Calculated properties

Calculations on orthorhombic SrPbTi$_2$O$_6$ (Amm2) with r²SCAN yield a unit-cell parameter a of 7.812 angstrom, a lattice parameter b of 5.572 angstrom, a unit cell dimension c of 5.635 angstrom and a density of 6.587 g/cc.